First-principles data

crystal	space group	theory	remark	energy of mixing from VCo2Sn and VNi2Sn in the Fm-3m structure [meV/atom]
cubic V₄Co₃Ni₅Sn₄	No. 215	DFT (PBE)	doubtful: the cell and its end members may not have kept one structure	19.75